Calculated properties

Ba2SrIn2As4 (P-1, #2), Sb at the As position (Sb_As) (3-fold site), 1/16 substitution
functional: r2SCAN
a-axis lattice constant: 4.375 Å
lattice constant b: 7.961 Å
length of lattice vector c: 8.697 Å
mean dopant–neighbour distance over the 3 closest atoms: 2.924 Å
per-atom volume change ΔV/V0: 1.161 %

L10 AuCu, In at the Au position (In_Au), 1/16 substitution
functional: r2SCAN
a-axis lattice constant: 2.927 Å
length of lattice vector c: 3.410 Å
mean dopant–neighbour distance over the 12 closest atoms: 2.786 Å
per-atom volume change ΔV/V0: 0.596 %

PtPdF5 (C2/c, #15), Ag at the Pt position (Ag_Pt), 1/4 substitution
functional: r2SCAN
a-axis lattice constant: 8.224 Å
lattice constant b: 11.09 Å
length of lattice vector c: 5.536 Å
mean dopant–neighbour distance over the 4 closest atoms: 2.165 Å
per-atom volume change ΔV/V0: 0.929 %

In3BAs2Sb2 (P1, #1), Ge at the In position (Ge_In) (site 1 of 3), 1/12 substitution
functional: r2SCAN
a-axis lattice constant: 4.215 Å
lattice constant b: 7.294 Å
length of lattice vector c: 7.435 Å
mean dopant–neighbour distance over the 4 closest atoms: 2.577 Å
per-atom volume change ΔV/V0: -0.706 %

BaHf4S8 (R-3m, #166)
functional: r2SCAN
a-axis lattice constant: 7.233 Å
length of lattice vector c: 22.82 Å

CaPd6Bi (P4/mmm, #123), Sr at the Ca position (Sr_Ca), 1/4 substitution
functional: r2SCAN
a-axis lattice constant: 4.120 Å
length of lattice vector c: 8.164 Å
mean dopant–neighbour distance over the 12 closest atoms: 2.971 Å
per-atom volume change ΔV/V0: 1.130 %

InAsS (P21/m, #11)
functional: PBEsol
a-axis lattice constant: 3.945 Å
lattice constant b: 3.837 Å
length of lattice vector c: 8.413 Å

Ba2MgAg7 (P-4m2, #115), Ca at the Mg position (Ca_Mg), 1/4 substitution
functional: r2SCAN
a-axis lattice constant: 4.598 Å
length of lattice vector c: 12.04 Å
mean dopant–neighbour distance over the 8 closest atoms: 3.126 Å
per-atom volume change ΔV/V0: 1.159 %

Si8C7Ge (Pmm2, #25)
functional: r2SCAN
a-axis lattice constant: 3.140 Å
lattice constant b: 6.400 Å
length of lattice vector c: 9.056 Å

La2AgCu3As4 (P-4m2, #115)
functional: r2SCAN
a-axis lattice constant: 4.423 Å
length of lattice vector c: 9.873 Å

TiNi3Zn2 (P-3m1), Cu substituting for Zn (site 1 of 3), 1 in 12
functional: r2SCAN
a-axis lattice constant: 4.084 Å
length of lattice vector c: 9.979 Å
mean dopant–neighbour distance over the 8 closest atoms: 2.522 Å
per-atom volume change ΔV/V0: -0.370 %

B6As5Sb (Pm), Si substituting for B (site 6 of 6), 1 in 24
functional: r2SCAN
a-axis lattice constant: 5.999 Å
lattice constant b: 3.458 Å
length of lattice vector c: 8.487 Å
mean dopant–neighbour distance over the 4 closest atoms: 2.302 Å
per-atom volume change ΔV/V0: 1.893 %

Pt2Cu (I4/mmm, #139)
functional: r2SCAN
a-axis lattice constant: 2.741 Å
length of lattice vector c: 11.23 Å
mass density: 17.86 g/cm^3
mean nearest-neighbor separation: 2.638 Å
minimum nearest-neighbour distance: 2.638 Å

A-type lutetium(III) oxide (P-3m1, #164)
functional: HSE06
a-axis lattice constant: 3.576 Å
length of lattice vector c: 5.778 Å
mass density: 10.33 g/cm^3
mean nearest-neighbor separation: 2.224 Å
average distance from Lu to its 7 nearest neighbors: 2.328 Å
experimental value: Lu2O3 (Ia-3): density = 9.41 g/cm³

WAl4 (Cm, #8), Sn at the Al position (Sn_Al) (site 2 of 7), 1/24 substitution
functional: r2SCAN
a-axis lattice constant: 5.258 Å
lattice constant b: 17.79 Å
length of lattice vector c: 5.239 Å
mean dopant–neighbour distance over the 13 closest atoms: 2.952 Å
per-atom volume change ΔV/V0: 1.494 %

Ta3MoAsP3 (Amm2), V substituting for Mo, 16.7% V
functional: r2SCAN
a-axis lattice constant: 3.296 Å
lattice constant b: 6.659 Å
length of lattice vector c: 11.53 Å
mean dopant–neighbour distance over the 6 closest atoms: 2.484 Å
per-atom volume change ΔV/V0: -0.236 %